[r²SCAN+rVV10] Ir adatom on free-standing 1L 1H-WSe2 with one top-face Se atom exchanged for O, in the ground-state configuration: shortest Ir-Se distance = 2.40 Å